{"formula": "gaseous GaMe3(NH3)", "case": "name: amminetrimethylgallium", "xc": "r²SCAN-D4//ωB97X-D3(BJ)", "remark": "not checked against measurements; the ion is at best metastable; a dipole-bound anion wouldn't show in this basis", "adiabatic EA with the anion optimized to a complex of weakly interacting fragments [eV]": -0.55}